Q: What does rVV10 give for ZnSb2Se (R3m) (remark: doubtful: the gap is so narrow that the bands may be crossed or inverted)?
A: The theoretical band gap is 0.13 eV.

Task: estimate the HSE06 result for Mg4Se7O (R3).
Answer: theoretical band gap 2.10 eV

Q: What does HSE06 give for Sc3Se2S2 (C2/m) (biaxially strained by +3% in the (001) plane, cell otherwise fixed)?
A: The theoretical band gap is 0.00 eV.

Q: What does r2SCAN50 give for LiYPdSi (F-43m)?
A: The theoretical band gap is 2.25 eV.

Q: What does N12-SX give for NiAuPb2 (P-3m1) (-3.6% biaxial strain in the (10-10) plane)?
A: The theoretical band gap is 0.00 eV.

In experiments on VRu (Pm-3m), the band gap is 0 eV (CsCl type, a metal, no gap).
Q: What does SCAN+rVV10 give for B2 VRu (Pm-3m)?
A: The theoretical band gap is 0.00 eV.

Q: What does PBEsol0 give for Cs2RbAgF4 (Immm)?
A: The theoretical band gap is 4.72 eV.

Task: estimate the HSE06 result for Ba2MnZn2Sb2O2 (I4/mmm).
Answer: theoretical band gap 0.00 eV